First-principles data

## hexagonal TlInSe2 (thallium indium selenide) [P6_3/mmc, hexagonal]
HSE results
calculated band gap Eg: 0.44 eV
measured: TlInSe2 (I4/mcm): band gap = 1.22 eV (single crystal, 300 K, indirect)

## hexagonal Ni3MgLi2N3 [P-62m, hexagonal]
r²SCAN results
calculated band gap Eg: 0.00 eV

## cubic HgBa [Pm-3m, cubic]
PBEsol with the coupling to phonons results
electronic specific heat coefficient γ: 4.54 mJ/(mol K²)

## tetragonal BeMgSe2 [I-42d, tetragonal]
r²SCAN+rVV10 results
magnetization M: 0.00 μB per atom

## triclinic Si7PH7 [P1, triclinic]
r²SCAN+rVV10 results
average electron effective mass: 0.39 m0

## AuCu3-type Sn3Yb
isotropic Eliashberg theory in PBEsol results
superconducting critical temperature Tc from the isotropic Eliashberg equations: 0.0 K

## monoclinic Ba(N3)2 (barium diazide) [P2_1/m, monoclinic]
r²SCAN results
high-frequency dielectric constant: 2.93
minimum optical phonon frequency at q = 0: 43 1/cm
highest zone-centre vibrational frequency including the LO shift: 2240 1/cm

## rhombohedral AlOs2Th [R-3m, rhombohedral]
r²SCAN results
density: 14.48 g cm⁻³
ΔE vs. competing phases: 59 meV atom⁻¹
cohesive energy: 6.81 eV/atom
density of states at the Fermi level: 0.94 per eV per atom

## cubic RuZrTe [F-43m, cubic]
HSE results
calculated band gap Eg: 1.75 eV

## monoclinic Sc2(CN2)3 (scandium carbodiimide) [C2/m, monoclinic]
r²SCAN+rVV10 results
formation enthalpy: -0.81 eV/atom

## hexagonal ThTe (thorium monotelluride) [P6_3/mmc, hexagonal]
r²SCAN+rVV10 results
ΔE vs. competing phases: 28 meV atom⁻¹
density of states at the Fermi level: 0.61 per eV per atom

## scheelite-type thallous perrhenate
r²SCAN, of the electrons alone, at long wavelengths results
real part of the refractive index: 1.886
Δn: 0.025

## hexagonal SnThB [P6_3/mmc, hexagonal]
GGA-PBE results
formation enthalpy: 0.01 eV/atom

## cubic In6MgCa [Fm-3m, cubic]
r²SCAN, for the best-conducting or the mean polarisation results
ħω_p of the lowest plasmon (most conductive polarisation or polarisation average): 11.53 eV

## SnGe2Cl6 [P-31m]
r²SCAN+rVV10 results
density: 3.27 g cm⁻³
cohesive energy: 3.11 eV/atom

## orthorhombic Pd4RhScH4 [Cmmm, orthorhombic]
GGA-PBEsol results
phonon contribution to the resistivity at room temperature along the best-conducting axis: 22.18 uOhm cm
electrical resistivity anisotropy ratio (max/min): 1.60
phonon-limited electrical resistivity at 77 K from the Ziman formula: 2.83 uOhm cm
temperature coefficient of resistivity (TCR) due to electron-phonon scattering at room temperature: 0.498 % per K
Drude scattering time τ at room temperature: 13.0 fs
PBEsol plasma energy: 3.58 eV